Simulation summary

compound	symmetry	case	method	remark	result
the gas-phase dissociative electron attachment e⁻ + Si(O)MeCl → SiOCl + CH3⁻	-	-	CCSD(T)//ωB97X-D3(BJ)	not checked against measurements	thermochemical threshold at 0 K 3.60 eV
gaseous [GaH3]2	-	name: gallium trihydride dimer	ωB97M-V//ωB97X-D3(BJ)	-	energy change of the cation on relaxation from the neutral geometry (cation consists of weakly bound fragments) -2.09 eV
w-AlN	-	H interstitial neighboring a vacant Al site, charge -2, Cs symmetry, local vibrational mode: the highest of 3, mainly a stretch of N-H	RPBE at r²SCAN's lattice	-	harmonic frequency 3173 1/cm
W(CO)6 adsorbed on Ru(0001), with a full layer of H in fcc hollows	-	coverage 0.99 per nm², intact	r²SCAN+rVV10	not checked against measurements	Ead (negative values indicate attraction to the surface) -0.48 eV
amorphous Al2O3 with 7.2 OH per nm²	-	C atom (bonded to H and 2 C; one of 4 alike) of intact adsorbed benzotriazole, coverage 0.90 per nm²	r²SCAN+rVV10	one small patch, and a learned potential made the glass; the surface is metastable, as it has a lower form	length of the C–H bond 1.08 angstrom; lower end of the C–C bond-length range 1.38 angstrom; d_max(C–C) 1.40 angstrom; perpendicular height above the outermost heavy atom of the adsorbate-free substrate 1.6 angstrom
single gas-phase pair of neutral Cr and Cs atoms	-	lowest electronic state found	scalar-relativistic r²SCAN	-	energy of the HOMO with the atoms 0.7 Å apart -4.38 eV; energy of the HOMO with the atoms 0.8 Å apart -3.85 eV; energy of the HOMO with the atoms 0.9 Å apart -4.06 eV; energy of the HOMO with the atoms 1 Å apart -4.69 eV; energy of the HOMO with the atoms 1.1 Å apart -4.58 eV; energy of the HOMO with the atoms 1.2 Å apart -4.02 eV
gaseous MoCl3	-	-	PBE0-D3(BJ)	-	ΔE(BS doublet − quartet) 64.0 kJ/mol
ZrP2	Pnma, #62	r2SCAN structure, axes b < a < c	PBEsol + Boltzmann transport with a constant relaxation time	the same calculation in r2SCAN missed its lab check on Hall coefficients for a constant mean free path; the mean Hall coefficient's sign depends on the scattering that is assumed; so anisotropic that a polycrystal's value can lie far from the mean	ordinary low-field Hall coefficient RH for B ∥ a at 295 K (negative for electrons) 22.7 ×10⁻¹⁰ m³/C; ordinary RH (B ∥ b, B → 0, 295 K) -35.1 ×10⁻¹⁰ m³/C; ordinary weak-field Hall coefficient at 295 K with the field along the c axis (negative for electron-like carriers) 0.328 ×10⁻¹⁰ m³/C; ordinary Hall effect (OHE) coefficient averaged over orientations at 295 K (weak field, negative for electrons) -4.00 ×10⁻¹⁰ m³/C